r2SCAN+U run on CoGaTeO₆ (P4₂nm, tetragonal) finished: m_e* (DOS) = 1.1 m_e, effective DOS N_c (T = 300 K) = 2.9e+19 cm^-3, energy separation to the next conduction band = 0.07 eV, hole mass = 4.2 m_e, hole DOS mass m_dh = 5.9 m_e, effective density of states in the valence band at 300 K = 3.6e+20 cm^-3
r2SCAN+U run on Ba₂Fe₂As₄O₁₁ (I4/mcm, tetragonal) finished: m_e* (DOS) = 15 m_e, effective DOS N_c (T = 300 K) = 1.4e+21 cm^-3, E(next same-spin CB) − E(lowest CB) = 0.00 eV, hole mass = 2.2 m_e, hole DOS mass m_dh = 6.5 m_e, effective density of states in the valence band at 300 K = 4.2e+20 cm^-3
r2SCAN+rVV10 run on C₈H₇ClO₂S (P2₁/c, monoclinic) finished: m_e* (DOS) = 1.9 m_e, effective DOS N_c (T = 300 K) = 6.6e+19 cm^-3, energy separation to the next conduction band = 0.00 eV, hole mass = 12 m_e, hole DOS mass m_dh = 11 m_e, effective density of states in the valence band at 300 K = 8.7e+20 cm^-3
DFT-r2SCAN run on Pb₃Ti₂O₇ (I4/mmm, tetragonal) finished: m_e* (DOS) = 2.5 m_e, effective DOS N_c (T = 300 K) = 1e+20 cm^-3, energy separation to the next conduction band = 0.00 eV, hole mass = 0.56 m_e, hole DOS mass m_dh = 1.6 m_e, effective density of states in the valence band at 300 K = 5e+19 cm^-3
r2SCAN+rVV10 run on Rb₂ZnTe₂ (Ibam, orthorhombic) finished: m_e* (DOS) = 1.6 m_e, effective DOS N_c (T = 300 K) = 5.3e+19 cm^-3, energy separation to the next conduction band = 0.49 eV, hole mass = 2.1 m_e, hole DOS mass m_dh = 4.1 m_e, effective density of states in the valence band at 300 K = 2.1e+20 cm^-3
r2SCAN+U+rVV10 run on falottaite (MnC₂O₄·3H₂O) finished: m_e* (DOS) = 13 m_e, effective DOS N_c (T = 300 K) = 1.2e+21 cm^-3, E(next same-spin CB) − E(lowest CB) = 0.00 eV, hole DOS mass m_dh = 22 m_e, effective density of states in the valence band at 300 K = 2.5e+21 cm^-3, energy offset ΔE to the next same-spin valence band = 0.00 eV
r2SCAN+U run on BaMgNiF6 (P-31c) finished: m_e* (DOS) = 22 m_e, effective DOS N_c (T = 300 K) = 2.5e+21 cm^-3, E(next same-spin CB) − E(lowest CB) = 0.00 eV, separation between E_c↑ and E_c↓ = 0.49 eV, hole DOS mass m_dh = 28 m_e, effective density of states in the valence band at 300 K = 3.6e+21 cm^-3
r2SCAN+rVV10 run on C₈H₃BrO₄Zn (P2₁/c, monoclinic) finished: m_e* (DOS) = 7.1 m_e, effective DOS N_c (T = 300 K) = 4.8e+20 cm^-3, energy separation to the next conduction band = 0.00 eV, hole mass = 3.6 m_e, hole DOS mass m_dh = 4.3 m_e, effective density of states in the valence band at 300 K = 2.2e+20 cm^-3
r2SCAN+rVV10 run on SrCu₂Te₂ (P3̄m1, trigonal) finished: m_e* (DOS) = 2.1 m_e, effective DOS N_c (T = 300 K) = 7.5e+19 cm^-3, energy separation to the next conduction band = 0.26 eV, hole mass = 0.39 m_e, hole DOS mass m_dh = 0.74 m_e, effective density of states in the valence band at 300 K = 1.6e+19 cm^-3
r2SCAN+rVV10 run on RbKPb2Sb2 (P3m1) finished: m_e* (DOS) = 0.99 m_e, effective DOS N_c (T = 300 K) = 2.5e+19 cm^-3, energy separation to the next conduction band = 0.07 eV, hole mass = 0.36 m_e, hole DOS mass m_dh = 1.2 m_e, effective density of states in the valence band at 300 K = 3.2e+19 cm^-3
r2SCAN+rVV10 run on C₂₀H₂₂CuO₄ (P1̄, triclinic) finished: m_e* (DOS) = 12 m_e, effective DOS N_c (T = 300 K) = 1.1e+21 cm^-3, E(next same-spin CB) − E(lowest CB) = 0.38 eV, separation between E_c↑ and E_c↓ = 0.38 eV, hole mass = 12 m_e, hole DOS mass m_dh = 7.0 m_e
DFT-r2SCAN run on Ba₃GeO₅ (I4/mcm, tetragonal) finished: m_e* (DOS) = 0.46 m_e, effective DOS N_c (T = 300 K) = 7.8e+18 cm^-3, energy separation to the next conduction band = 0.54 eV, hole mass = 1.4 m_e, hole DOS mass m_dh = 7.2 m_e, effective density of states in the valence band at 300 K = 4.9e+20 cm^-3
r2SCAN+rVV10 run on CH7N3O4S (P21/c) finished: m_e* (DOS) = 4.9 m_e, effective DOS N_c (T = 300 K) = 2.7e+20 cm^-3, energy separation to the next conduction band = 0.00 eV, hole mass = 16 m_e, hole DOS mass m_dh = 17 m_e, effective density of states in the valence band at 300 K = 1.8e+21 cm^-3
DFT-r2SCAN run on NaCaScF6 (P42nm) finished: m_e* (DOS) = 9.4 m_e, effective DOS N_c (T = 300 K) = 7.3e+20 cm^-3, energy separation to the next conduction band = 0.00 eV, hole mass = 6.3 m_e, hole DOS mass m_dh = 5.5 m_e, effective density of states in the valence band at 300 K = 3.2e+20 cm^-3
r2SCAN+rVV10 run on C₁₈H₁₃Br₃N₂O (P1̄, triclinic) finished: m_e* (DOS) = 5.6 m_e, effective DOS N_c (T = 300 K) = 3.3e+20 cm^-3, energy separation to the next conduction band = 0.24 eV, hole mass = 17 m_e, hole DOS mass m_dh = 9.5 m_e, effective density of states in the valence band at 300 K = 7.3e+20 cm^-3
r2SCAN+rVV10 run on Cs4CuAuP2 (C2/m) finished: m_e* (DOS) = 0.65 m_e, effective DOS N_c (T = 300 K) = 1.3e+19 cm^-3, energy separation to the next conduction band = 0.85 eV, hole mass = 1.2 m_e, hole DOS mass m_dh = 1.3 m_e, effective density of states in the valence band at 300 K = 3.7e+19 cm^-3